Simulation summary

Formula  Method  Remark  Standard deviation of the defect transition level between charge states 0 and -2 across sites neighbouring voids [eV]  Standard deviation of the defect transition level between charge states 0 and -1 across sites neighbouring voids [eV]  Standard deviation of the defect transition level between charge states -1 and -2 across sites neighbouring voids [eV]
O2_i molecule in a-In-Ga-Zn-O at an In:Ga:Zn atomic ratio of 2:1:3  HSE06 (relaxed in HSE06)  a learned potential made the glass; not checked against measurements, and a related check on crystals missed  0.26  0.32  0.37